Ca6Pd5Ag (space group Cmmm), neutral Ca vacancy (next to 2 Ag, 6 Ca and 6 Pd), 36-atom cell, from the pure elements by HSE06 (remark: doubtful: it includes the strain energy of another functional's geometry) → formation energy 1.27 eV
Sc6NiGa2 (space group P-62m), neutral Ga-on-Sc antisite (13-fold site), 27-atom cell, from the pure elements by GGA-PBEsol → formation energy 0.02 eV
TmBi2O4Cl (space group P4/mmm), neutral vacancy on the chlorine sublattice (VCl), 32 atoms per supercell, pure elements as reference by HSE06 (remark: doubtful: it includes the strain energy of another functional's geometry) → formation energy 8.54 eV
Ba2IrAgN (space group P4/mmm), neutral vacancy on the nitrogen sublattice (VN), 30 atoms per supercell, pure elements as reference by optB88-vdW (remark: doubtful: it includes the strain energy of another functional's geometry) → formation energy 3.95 eV
MgSc4In3 (space group Pmma), neutral vacancy on the indium sublattice (VIn) (site 3 of 3), 32 atoms per supercell, pure elements as reference by r²SCAN+D3(BJ)-ATM+SOC (remark: doubtful: it includes the strain energy of another functional's geometry) → formation energy 2.36 eV
LaRu2Ga2B (space group P4/mmm), neutral Ga vacancy, 24-atom cell, from the pure elements by PET-OMAD-S (machine-learned potential) → formation energy 2.21 eV
Hf3ZrS5Te3 (space group P3m1), neutral interstitial sulfur (S_{i}), 48 atoms per supercell, pure elements as reference by rVV10 → formation energy 1.10 eV
TaWSe4 (space group Pmma), neutral vacancy on the tungsten sublattice (VW), 24 atoms per supercell, pure elements as reference by PET-OMAD-S (machine-learned potential) (remark: doubtful: it includes the strain energy of another functional's geometry) → formation energy 4.22 eV
Ti6CoSe2 (space group P31m), neutral vacancy on the titanium sublattice (VTi) (11-fold site), 27 atoms per supercell, pure elements as reference by GGA-PBEsol → formation energy 1.90 eV
In3Ga2P5 (space group Imm2), neutral Ga-on-P antisite (site 1 of 3), 30-atom cell, from the pure elements by GGA-PBEsol → formation energy 2.26 eV
PdAu2Zn2 (space group R-3m), neutral antisite gold on the zinc sublattice (AuZn), 35 atoms per supercell, pure elements as reference by r²SCAN → formation energy 0.76 eV
Hf6PtBi (space group Pm-3), neutral vacancy on the platinum sublattice (VPt), 32 atoms per supercell, pure elements as reference by rev-vdW-DF2 (remark: doubtful: it includes the strain energy of another functional's geometry) → formation energy 5.45 eV